Simulation summary

According to DFT (r2SCAN), tetragonal Sm2ScV3O12 (space group I4_1/amd, no. 141) (window: 700 1000) has a frequency of the most intense IR-active phonon from 700 to 1000 cm⁻¹ of 762 cm⁻¹, an IR intensity of the strongest mode between 700 and 1000 cm⁻¹ of 4780 km/mol per formula unit, an integrated infrared intensity per unit volume over the 700–1000 cm⁻¹ region of 55.50 km/mol per Å³, a fraction of the full-spectrum IR intensity in the strongest line between 700 and 1000 cm⁻¹ of 26 % and a highest zone-centre vibrational wavenumber excluding the longitudinal-optical (LO) shift of 981 cm⁻¹.